* O$_3$SnZn [R3c, #161], uniaxial [0001] strain of -0.75%: rigid-ion Morse (force field) ΔE vs. the undeformed cell 0.460 meV/atom, σ$_{uniaxial}$ (tensile > 0) -1.787 GPa